According to TASK on r²SCAN geometries, heavily doped GaAs (F-43m) with 1.56% substitution of As by Sb ([Sb] = 3.4×10²⁰ cm⁻³) (periodic array of neutral dopants, at the undoped r2SCAN lattice, no spin-orbit coupling) (remark: not checked against measurements) has a number of free charge carriers in the host bands per impurity atom of 0.00. According to TASK on r²SCAN geometries, Ge (Fd-3m) doped with 0.781 at.% substitutional Pb (3.4×10²⁰ cm⁻³) (periodic array of neutral dopants, at the undoped r2SCAN lattice, no spin-orbit coupling, conduction band edge taken at L) (remark: not checked against measurements) has a number of free charge carriers in the host bands per impurity atom of 0.00. At the HSE06 on r²SCAN+rVV10 geometries level, 2H-MoTe2 (P63/mmc) with a substitutional Si_Te density of 5.4×10²⁰ cm⁻³ (2.08% of the Te sublattice) (bulk layered crystal, periodic array of neutral dopants, at the undoped r2SCAN+rVV10 lattice, no spin-orbit coupling) (remark: not checked against measurements; one dopant per cell can't show mixed charge states) shows a number of free charge carriers in the host bands per impurity atom of 0.00. According to HSE06 on r²SCAN geometries, AlAs (F-43m) with Ge on 3.12% of the Al sites (6.8×10²⁰ cm⁻³) (periodic array of neutral dopants, at the undoped r2SCAN lattice, no spin-orbit coupling) (remark: not checked against measurements; one dopant per cell can't show mixed charge states) has a number of free charge carriers in the host bands per impurity atom of 0.00.